First-principles data

orthorhombic Ba$_4$P$_2$O in Cmce, No. 64, +0.5% biaxial strain parallel to (001)
functional: hybrid DFT (HSE06)
V/N: 32 Å3/atom